First-principles data

Compound; Symmetry; Case; Functional; Result
ReWS3Se; -; two-dimensional (2D) nanosheet, in the unit cell of NbWS3Se; PBE; electronic density of states near the Fermi level (within about 0.2 eV) 0.530 states/eV per atom
NbTi2SnO8; Imm2; -; SevenNet-0 (machine-learned potential); lowest zone-centre optic mode frequency (negative when imaginary) 87.57 cm-1